Computed values

Compound & Symmetry & Case & Method & Calculated smallest direct gap [eV] \\
\hline
Rb₆H₄ClF & C2/m & keeping the K₆H₄ClF lattice & GW (G₀W₀@r²SCAN) & 6.006 \\